{"compound": "gas-phase reaction Al(C2H5)2(acac) → Al(CH3C(O)CHC(CH2)O)(C2H5) + C2H6", "system": "acac: acetylacetonate", "method": "RPBE//PBE0-D3(BJ)", "remark": "the same calculation in ωB97M-V missed its lab check on main-group barriers", "activation enthalpy at 298 K (one step) [kJ/mol]": 218.2}
{"compound": "gas-phase reaction In(iPr-amd)3 + H2O → In(OH)(iPr-amd)2 + HiPr-amd", "system": "iPr-amd: N,N'-diisopropylacetamidinato", "method": "PBE0-D3(BJ)", "remark": "not checked against measurements; the saddle lies below the separated products; the barrier from the reactants' complex may be much higher", "activation enthalpy at 298 K (one step, from separated reactants) [kJ/mol]": 1.4, "activation entropy at 298 K and 1 bar (one step, from separated reactants) [J/(mol K)]": -177}
{"compound": "gas-phase reaction MoH2Cp2 + Si(NH2)4 → MoH2(NHSi(NH2)3)Cp + CpH", "system": "second reactant: a molecular model of an amino group; surface modeled: silicon nitride", "method": "PW6B95-D3(BJ)//ωB97X-D3(BJ)", "remark": "not checked against measurements; another of the model's groups binds in the highest saddle, which may lie too low", "activation enthalpy at 298 K (from separated reactants, singlet path) [kJ/mol]": 167.1}
{"compound": "the gas-phase reaction SiH3Cl → SiHCl + H2", "method": "ωB97M-V//PBE0-D3(BJ)", "remark": "this method missed its lab check", "activation enthalpy at 298 K (one step) [kJ/mol]": 261.2, "Gibbs energy of activation at 298 K and 1 bar (one step) [kJ/mol]": 256, "Gibbs energy of activation at 500 K and 1 bar (one step) [kJ/mol]": 253, "Gibbs energy of activation at 700 K and 1 bar (one step) [kJ/mol]": 250}
{"compound": "gas-phase reaction MoOF4 + SiH(OSiH3)3 → MoH(OSi(OSiH3)3)F4", "system": "second reactant: a molecular model of a hydride; surface modeled: silica", "method": "PW6B95-D3(BJ)//ωB97X-D3(BJ)", "remark": "not checked against measurements", "activation enthalpy at 298 K (from separated reactants, singlet path) [kJ/mol]": 110.5}
{"compound": "gas-phase reaction MoOCl4 + NH3 → MoOCl3(NH2) + HCl", "method": "CCSD(T)//ωB97M-V", "remark": "not checked against measurements; the barrier from the reactants' complex may be much higher", "activation enthalpy at 298 K (one step, from separated reactants) [kJ/mol]": 60.8}
{"compound": "gas-phase reaction AlH2Cl → AlH + HCl", "method": "ωB97M(2)//PBE0-D3(BJ)", "remark": "not checked against measurements", "activation enthalpy at 298 K (one step) [kJ/mol]": 306.8}
{"compound": "gas-phase oxidative addition of HCl to Co(CH₂CHCH₂)(CO)₂ to form CoH(CH₂CHCH₂)Cl(CO)₂", "method": "PW6B95-D3(BJ)//ωB97X-D3(BJ)", "remark": "the same calculation in ωB97M-V missed its lab check on activation energies", "activation enthalpy at 298 K (from separated reactants, singlet path) [kJ/mol]": 41.2}
{"compound": "gas-phase reaction HfCl4 + Si(OOH)(OSiH3)3 → Hf(OOSi(OSiH3)3)Cl3 + HCl", "system": "second reactant: a molecular model of a hydroperoxide; surface modeled: silica", "method": "ωB97M-V//ωB97X-D3(BJ)", "remark": "not checked against measurements; another of the model's groups binds in the highest saddle, which may lie too low", "activation enthalpy at 298 K (from separated reactants, singlet path) [kJ/mol]": -29.2}
{"compound": "the gas-phase reaction WCp2H2 + H2O → WCpH2(OH) + CpH", "method": "r²SCAN-D4//PBE0-D3(BJ)", "remark": "not checked against measurements; the barrier from the reactants' complex may be much higher", "activation enthalpy at 298 K (one step, from separated reactants) [kJ/mol]": 137.8}
{"compound": "exchange reaction Pt(CH₃)₂(CO)₂(g) + BH₃(g) → PtH(CH₃)(CO)₂(g) + BH₂CH₃(g)", "method": "ωB97M-V//ωB97X-D3(BJ)", "remark": "not checked against measurements", "activation enthalpy at 298 K (from separated reactants, singlet path) [kJ/mol]": 2.9}
{"compound": "exchange reaction AlH(CH₃)₂(g) + Si₂H₆(g) → AlH₂(CH₃)(g) + CH₃SiH₂SiH₃(g)", "method": "ωB97M-V//ωB97X-D3(BJ)", "remark": "not checked against measurements", "activation enthalpy at 298 K (from separated reactants, singlet path) [kJ/mol]": 87.3}